Simulation summary

- amorphous InGaZnO4, Zn atom (bonded to 5 O; to 6 O without the defect; 3.25 Å from the defect) at interstitial H (charge +1; as a hydroxyl; nearest metals Ga at 2.4 Å, In at 2.6 Å, Ga at 2.8 Å, Ga at 2.9 Å and Zn at 3.0 Å): r²SCAN (remark: not checked against measurements; a learned potential made the glass; includes a lasting rearrangement of the glass; without the cell's charged background, about 0.2 eV higher per unit of positive charge; with the core hole its sign may differ) initial-state Zn 1s binding energy relative to the average for zinc in the defect-free film 0.00 eV, initial-state Zn 1s core-level binding energy shift relative to the same atom in the defect-free structure 0.49 eV